DFT results

Compound, Symmetry, System, Method, Remark, Result
rutile-type TiO2, -, "epitaxial (001) film, misfit strain 0%, I212121 symmetry, a ≤ b in the ideal rutile setting", DFT-PBEsol, not checked against measurements; its symmetry isn't settled, lattice constant a 4.593 Å; lattice constant b 4.593 Å; lattice constant c 2.939 Å; volume per formula unit 31.00 Å³
clean TiN(100), -, "C atom (bonded to 2 H, C and Ru; one of 2 alike) of intact adsorbed tricarbonyl(2,3-dimethylbutadiene)ruthenium, surface coverage 0.86 nm⁻²", r²SCAN ΔSCF on r²SCAN+rVV10 geometries, "its lab check passed, but had no case like this; the hole is probably overscreened in this small cell; a charge-transfer final state, so the main line may lie higher", "core-level C 1s binding energy (from the Fermi level, calibrated to one measured line) 284.40 eV"
NH2 at an sulfur site in freestanding monolayer 2H-WS2, -, -, rev-vdW-DF2, not checked against measurements, "formation energy when neutral (from N2 gas, H2 gas and α-S) 1.71 eV"
bixbyite In2O3, "Ia-3, #206", "H_i, defect charge +1, concentration 1e20 cm⁻³, carrier-phonon scattering not included", r²SCAN + T-matrix and Boltzmann transport, this method missed its lab check on dopants that give free carriers; the defect's scattering is probably a little low, mean phonon-defect scattering rate (0.5 THz) 0.010 ns⁻¹; mean phonon-defect scattering rate (1 THz) 0.17 ns⁻¹; mean phonon-defect scattering rate (1.5 THz) 1.0 ns⁻¹; mean phonon-defect scattering rate (2 THz) 4.3 ns⁻¹; mean phonon-defect scattering rate (3 THz) 21 ns⁻¹; mean phonon-defect scattering rate (4 THz) 26 ns⁻¹
isolated Au adatom on Ta(110), -, prior to any reaction with the substrate, r²SCAN+rVV10, this method missed its lab check, binding energy against the free atom (positive if bound) 4.76 eV
isolated neutral Ga–Nb atom pair, -, "lowest state found, impact parameter b = 0, vs. Ecm", scalar-relativistic CCSD(T), not checked against measurements, distance of closest approach (at 30 eV) 1.360 Å; distance of closest approach (at 100 eV) 1.079 Å; distance of closest approach (at 300 eV) 0.833 Å; distance of closest approach (at 1000 eV) 0.612 Å
electron-attachment-induced cleavage of vapor-phase CHFBrI into neutral CHBrI and the atomic fluorine anion, -, -, CCSD(T)//ωB97X-D3(BJ), not checked against measurements, thermochemical threshold energy at 0 K 1.13 eV
TiCl4 on the clean rutile SnO2(110) surface, -, 0.78 intact molecules per nm², ωB97M-V//r²SCAN+rVV10, "not checked against measurements; partly dissociated, with a bond stretched by over 18%; depends on the slab's thickness; at best metastable, as a reacted form is lower in r2SCAN+rVV10", adsorption energy (negative if bound) -2.23 eV
adsorbed SiF on Co/Si-terminated CoSi(100), -, -, rev-vdW-DF2, -, shortest bond from adsorbate Si to surface Co 2.17 Å; shortest bond from adsorbate Si to surface Si 2.40 Å; F-Si bond length within the adsorbate 1.61 Å
rock salt AlN with Er on 8.33% of the cation sites, -, "stress-free, one quasi-random Al44Er4N48 cell", DFT-r2SCAN, the same calculation in r2SCAN+rVV10 missed its lab check, energy relative to the wurtzite phase 375.5 meV per formula unit
the gas-phase dissociative electron attachment e⁻ + AlMe(tBu) → AlMe + tBu⁻, -, -, B2GP-PLYP-D3(BJ)//ωB97X-D3(BJ), not checked against measurements, thermochemical threshold energy at 0 K 1.48 eV
"Ru(0001), with a quarter layer of O in hcp hollows (2×2)", -, "surface Ru atom (bonded to H and 9 Ru, and to Si of the adsorbate; 1.1 Å below the adsorbate-free surface's top heavy atom) beside reacted SiH3(NiPr2) (split into C6H14NSi (on O and Ru) and 3 × H (on Ru)), coverage 0.99 per nm²", r²SCAN+rVV10, other products may be lower, bond length Ru-H 1.66 Å; shortest bond length Ru-Ru 2.58 Å; longest bond length Ru-Ru 2.81 Å; bond length Ru-Si (to the adsorbate) 2.41 Å
dimerized Si(100)-(2×1) with one terminal Si-Cl bond per dimer atom, -, "etch step (*Si)2(*SiCl)SiCl + H2O(g) → (*Si)2SiCl(OH) + *SiHCl (H2O breaking the Si-Si dimer bond), cell area 1.18 nm²", HSE06-D3(BJ)//r²SCAN+rVV10, not checked against measurements, adsorption energy before reaction (negative if bound) -0.08 eV; reaction energy (from the separated reactants to the product) -0.15 eV
clean (111) facet of Cu, -, "TaCl5 adsorbed on a full inhibitor layer of aniline (bound by aniline → C6H6N* + ½ H2; 5.4 per nm²), surface cell area 1.48 nm²", r²SCAN+rVV10, not checked against measurements, molecular adsorption energy (negative if bound) -0.39 eV
CO adsorbed on single-layer MoS2 without a substrate, -, 0.72 intact molecules per nm², HSE06-D3//r²SCAN+rVV10, not checked against measurements, adsorption energy (negative if bound) -0.16 eV
"free-standing ZrO2 slab (parent phase: polar orthorhombic Pca21, orientation: (100), cation layers: 3)", -, "uncapped clean surfaces, c-axis polar", r²SCAN+rVV10, "not checked against measurements; the film left that phase as it relaxed, and what it became depends on the search", "mean bond length in cation layer 1 (counted from the surface, mean of both faces) 2.042 Å; mean bond length in cation layer 2 (counted from the surface, mean of both faces) 2.079 Å"
elementary step CH3NCCH2* → CH3N* + CH2C* on Al3Sc(111) with mixed Al/Sc termination, -, -, RPBE//rev-vdW-DF2, not checked against measurements, reaction energy (each species adsorbed separately) -0.49 eV
gas-phase reaction GeOF2⁻ → GeOF + F⁻, -, -, ωB97M-V//ωB97X-D3(BJ), not checked against measurements, dissociation energy at 0 K 3.62 eV
wurtzite AlN with 8.33% B on the cation sublattice, -, "(0001) layer biaxially strained by +3%, one Al44B4N48 quasirandom cell, no configurational averaging", DFT-PBEsol, the same calculation in r2SCAN+rVV10 missed its lab check, optical permittivity perpendicular to c 4.73; optical permittivity along c 4.89
Co, P63/mmc, "in compression along [0001], other stresses relaxed", DFT-r2SCAN, not checked against measurements, ideal compressive strength (first peak of the true stress) 45.9 GPa; engineering compressive strain at the peak stress 14 %
isolated neutral Sn–Pt atom pair, -, "lowest-energy state found, with respect to the isolated atoms", scalar-relativistic LDA, "not checked against measurements; lacks spin-orbit coupling, which matters here", interaction energy (1.8 Å apart) 1.901 eV; interaction energy (2 Å apart) -3.746 eV; interaction energy (2.2 Å apart) -5.592 eV
gaseous ZrCpCl, -, name: chloro(cyclopentadienyl)zirconium, r²SCAN-D4//ωB97X-D3(BJ), not checked against measurements; a ground state's spin is unsure, adiabatic electron affinity 0.90 eV; anion vertical detachment energy 0.94 eV
Ga2O3 in non-crystalline form, -, "reaction Ga-O + H2O → Ga-OH + H-O of one molecule with one Ga-O bond, avg. over 3 typical bond sites", r²SCAN on r²SCAN+rVV10 geometries, the same calculation in r2SCAN+rVV10 missed its lab check on reaction energies; a learned potential made the glass; the search is unsure in glasses with a metal; many such bonds gave no path; at some sites the attacked bond doesn't fully break, "reaction energy (from the free gas and the empty glass, negative if favourable) -0.05 eV"
added In atom in a-SiBCN (8% H), -, "+1 charge state, Fermi level at the middle of the gap, averaged over supercells using the most stable site in each", DD-PBE0 on r²SCAN geometries, not checked against measurements; the glass is a bond-switching model; the guest binds to a flaw of the glass in some cells; the glass settled further in some cells, solution energy (against a free In atom) -1.93 eV
reaction AlCpCl2* → AlCl2* + (Cp)* on Al/Co-terminated CoAl(110), -, -, rev-vdW-DF2, -, Al-C distance in the transition state (breaking bond) 3.29 Å; magnitude of the transition state's imaginary frequency (rigid slab) 84 cm-1; net Bader charge on the adsorbate in the transition state -0.51 e; zero-point correction to the forward barrier -0.03 eV
a-In-Ga-O (cation ratio In:Ga = 1:2), -, "O atom (bonded to 1 In and 3 Ga; 2.34 Å from the defect) at an O vacancy holding one H (charge +1; as H on metal; the missing O was bonded to 1 In and 3 Ga; nearest metals Ga at 2.1 Å, Ga at 2.1 Å, In at 2.2 Å, Ga at 2.4 Å and Ga at 3.2 Å)", LAK on r²SCAN geometries, such values missed their lab check; a learned potential made the glass, quadrupole coupling C_Q of ¹⁷O 2.96 MHz
zinc-blende GaP, F-43m, "vacancy of Ga, charge 0, spin 3/2, about Td symmetry, nucleus: Ga with 4 P at 2.36 Å, 4.58 Å from the atom with the most spin, mean of 12 alike", DD-PBE0 on HSE06 geometries, -, net spin on the atom (in its Voronoi cell) -0.001 electrons
monoclinic HfO2, P21/c, "As on O's site, on the O site with 3 Hf neighbours at a mean 2.08 Å, net spin 0 μB at charge +1 and 1 μB at charge 0", DFT-HSE06, it has rearranged away from the named sites; one charge is never the lowest (negative U); the host also self-traps holes; such values missed their lab check, emission width at 0 K (hole capture at charge 0) 0.46 eV
the third intermediate in the aqueous cleavage of the Si-O bond of Si(OH)2F-OSiH3 (a cluster model of SiO2) by water (helped by acetic acid), -, "3 further explicit waters, etchant at 1 mol/L, associative path; at this point: adduct", ωB97M-V/SMD//B3LYP-D4, -, Si-O Wiberg bond order (bond to the leaving group) 0.39; intrinsic atomic orbital charge on the central Si 1.92 e; intrinsic atomic orbital charge on the leaving O -0.87 e
the reaction cyclo[CCCH2CH2CHCHCH2CH]* → cyclo[CCCH2CH2CCHCH2CH]* + H* on Rh(211), -, -, RPBE//rev-vdW-DF2, -, activation barrier from the adsorbed reactant 0.94 eV
isolated neutral Ne–Xe atom pair, -, "Φ = V/VC, with VC the bare-nucleus Coulomb repulsion, lowest electronic state found", scalar-relativistic r²SCAN, this method missed its lab check on noble gases' repulsion below 80 eV, screening function (0.5 Å apart) 0.0675; screening function (0.6 Å apart) 0.0473; screening function (0.7 Å apart) 0.0345; screening function (0.8 Å apart) 0.0248; screening function (0.9 Å apart) 0.0175; screening function (1 Å apart) 0.0123
β-phase Si3N4(0001) with 6.0 OH and 6.0 NH per square nanometre and MoCl5 adsorbed on it, -, 0.67 intact molecules per nm², rev-vdW-DF2//r²SCAN+rVV10, "not checked against measurements; the surface is metastable, as it has a lower form; a bond of the surface opens", adsorption energy (negative if bound) -1.21 eV